{"compound": "InNaO", "space_group": "P4/mmm", "system": "(001) plane strained biaxially by -1.5%", "method": "PBE", "density of states N(E) averaged over approximately EF ± 0.2 eV [states/eV per atom]": 0.220, "Fermi-surface average of vF [10⁵ m/s]": 5.429, "energy difference ΔE with respect to the unstrained lattice [meV atom⁻¹]": 2.305, "direction-averaged in-plane stress σip (positive for tension) [GPa]": -1.291}
{"compound": "Nb6AlSb", "space_group": "Pm-3", "method": "PBE+D2", "density of states N(E) averaged over approximately EF ± 0.2 eV [states/eV per atom]": 1.349}
{"compound": "AgInV2O6", "space_group": "P4/mmm", "method": "PBEsol", "density of states N(E) averaged over approximately EF ± 0.2 eV [states/eV per atom]": 0.389, "spin polarization ratio near the Fermi energy [%]": -4.72}
{"compound": "PtNiSi2", "space_group": "Pmc2_1", "system": "-1.5% [001] uniaxial strain", "method": "PBE", "density of states N(E) averaged over approximately EF ± 0.2 eV [states/eV per atom]": 0.251, "energy difference ΔE with respect to the unstrained lattice [meV atom⁻¹]": 2.295, "σ (uniaxial, tension positive) [GPa]": -3.433}
{"compound": "LaCu2", "space_group": "P6/mmm", "system": "under an applied pressure of 3 GPa", "method": "WC", "density of states N(E) averaged over approximately EF ± 0.2 eV [states/eV per atom]": 0.605, "Fermi-surface average of vF [10⁵ m/s]": 5.305}
{"compound": "LiNiGa", "space_group": "P-62m", "system": "on the lattice of TiNiGa", "method": "LDA", "density of states N(E) averaged over approximately EF ± 0.2 eV [states/eV per atom]": 0.499}
{"compound": "NbMoSe4", "system": "2D sheet, in-plane εxx = εyy = +0.8%", "method": "r2SCAN", "density of states N(E) averaged over approximately EF ± 0.2 eV [states/eV per atom]": 0.554}
{"compound": "SrCaMn2O6", "space_group": "P4/mmm", "method": "PBEsol", "remark": "not the ground state; doubtful", "density of states N(E) averaged over approximately EF ± 0.2 eV [states/eV per atom]": 0.236, "spin polarization ratio near the Fermi energy [%]": 96.18}
{"compound": "AuO2F6", "space_group": "P-1", "system": "under an applied pressure of 4.5 GPa", "method": "LDA", "remark": "doubtful: the average over energy may be far from the value at the Fermi level itself, and can even change the other way", "density of states N(E) averaged over approximately EF ± 0.2 eV [states/eV per atom]": 0.840}
{"compound": "Li3Pb", "space_group": "Fm-3m", "method": "r2SCAN", "density of states N(E) averaged over approximately EF ± 0.2 eV [states/eV per atom]": 0.315, "Fermi-surface average of vF [10⁵ m/s]": 8.587, "shear modulus (VRH average) [GPa]": 18.19, "Hill Young's modulus EH [GPa]": 44.56, "C11 [GPa]": 36.22, "C12 [GPa]": 22.40}
{"compound": "SnReSe4", "space_group": "P-6m2", "system": "+1.6% (0001) biaxial strain, out-of-plane dimension fixed", "method": "PBE", "density of states N(E) averaged over approximately EF ± 0.2 eV [states/eV per atom]": 0.493}
{"compound": "ZrSnTe4", "space_group": "P-3m1", "method": "LDA (VWN)", "density of states N(E) averaged over approximately EF ± 0.2 eV [states/eV per atom]": 0.388}
{"compound": "PrMnCo", "space_group": "Ima2", "system": "-2.4% biaxial strain in the (001) plane", "method": "PBE", "remark": "doubtful", "density of states N(E) averaged over approximately EF ± 0.2 eV [states/eV per atom]": 2.279}
{"compound": "ordered Si0.5Sn0.5", "space_group": "C2/c", "method": "r2SCAN", "density of states N(E) averaged over approximately EF ± 0.2 eV [states/eV per atom]": 0.196}
{"compound": "Cr2ZrTiN4", "space_group": "Pmm2", "method": "PBE", "density of states N(E) averaged over approximately EF ± 0.2 eV [states/eV per atom]": 0.261, "spin polarization ratio near the Fermi energy [%]": -49.86, "largest single-site spin moment (m_max) [μ_B]": 2.357}
{"compound": "AuPO2", "space_group": "R-3m", "method": "PW91", "remark": "doubtful", "density of states N(E) averaged over approximately EF ± 0.2 eV [states/eV per atom]": 0.089}
{"compound": "fcc Fe", "experimental value": "ordered moment 0.7 μB (γ (fcc), for Fe, approximate, metastable γ-Fe at low temperature)", "method": "r2SCAN", "remark": "not the ground state", "density of states N(E) averaged over approximately EF ± 0.2 eV [states/eV per atom]": 0.812, "Fermi-surface average of vF [10⁵ m/s]": 4.338, "spin polarization ratio near the Fermi energy [%]": -68.42, "largest single-site spin moment (m_max) [μ_B]": 2.846}
{"compound": "Ag3Cu2NiSn2", "space_group": "Pm", "system": "(001) plane strained biaxially by +4.5%", "method": "PBE", "density of states N(E) averaged over approximately EF ± 0.2 eV [states/eV per atom]": 0.371}
{"compound": "Pb2Si3C3Sn2", "space_group": "R3m", "method": "rev-vdW-DF2", "density of states N(E) averaged over approximately EF ± 0.2 eV [states/eV per atom]": 0.322}
{"compound": "NiSi", "space_group": "Pmmn", "method": "WC", "density of states N(E) averaged over approximately EF ± 0.2 eV [states/eV per atom]": 0.276, "Fermi-surface average of vF [10⁵ m/s]": 5.832}
{"compound": "MoVTe4", "space_group": "P-6m2", "method": "rev-vdW-DF2", "density of states N(E) averaged over approximately EF ± 0.2 eV [states/eV per atom]": 0.299, "spin polarization ratio near the Fermi energy [%]": -25.24, "largest single-site spin moment (m_max) [μ_B]": 0.863}
{"compound": "Pb2TiNbO6", "space_group": "P4/mmm", "system": "at 10 GPa", "method": "PBEsol", "density of states N(E) averaged over approximately EF ± 0.2 eV [states/eV per atom]": 0.220}
{"compound": "Fe5Ni", "space_group": "Cmmm", "method": "PBE", "density of states N(E) averaged over approximately EF ± 0.2 eV [states/eV per atom]": 0.842, "spin polarization ratio near the Fermi energy [%]": -54.10, "largest single-site spin moment (m_max) [μ_B]": 2.649}
{"compound": "LiTl3Ga3Bi", "space_group": "P4mm", "system": "shear strain of +2.4% between the [110] and [001] directions", "method": "PBE+D3", "remark": "doubtful", "density of states N(E) averaged over approximately EF ± 0.2 eV [states/eV per atom]": 0.264}
{"compound": "TiTa3Mo4", "space_group": "Cmm2", "method": "r2SCAN", "density of states N(E) averaged over approximately EF ± 0.2 eV [states/eV per atom]": 0.895}
{"compound": "CaCdZnSb2", "space_group": "P3m1", "system": "+2% (0001) biaxial strain, out-of-plane dimension fixed", "method": "LDA", "density of states N(E) averaged over approximately EF ± 0.2 eV [states/eV per atom]": 0.056}
{"compound": "Mo2ReS5Se", "system": "2D sheet, in-plane εxx = εyy = +1.6%", "method": "r2SCAN", "remark": "doubtful", "density of states N(E) averaged over approximately EF ± 0.2 eV [states/eV per atom]": 0.252}
{"compound": "TaTiSi2", "space_group": "Cmmm", "system": "-3% biaxial strain in the (001) plane, other dimensions held", "method": "r2SCAN", "density of states N(E) averaged over approximately EF ± 0.2 eV [states/eV per atom]": 0.452}
{"compound": "TiNbN2", "space_group": "P-6m2", "method": "PBE", "density of states N(E) averaged over approximately EF ± 0.2 eV [states/eV per atom]": 0.472, "Fermi-surface average of vF [10⁵ m/s]": 3.591}
{"compound": "LuY", "space_group": "P-6m2", "method": "PBE", "density of states N(E) averaged over approximately EF ± 0.2 eV [states/eV per atom]": 1.690, "Fermi-surface average of vF [10⁵ m/s]": 3.103}
{"compound": "TiNbO4", "space_group": "Cmmm", "method": "r2SCAN", "density of states N(E) averaged over approximately EF ± 0.2 eV [states/eV per atom]": 0.557, "structural energy difference relative to the P-421m form [meV atom⁻¹]": 3.68}
{"compound": "WC-type ZrTe", "system": "+1.5% (0001) biaxial strain, out-of-plane dimension fixed", "method": "PBE", "remark": "doubtful", "density of states N(E) averaged over approximately EF ± 0.2 eV [states/eV per atom]": 0.181}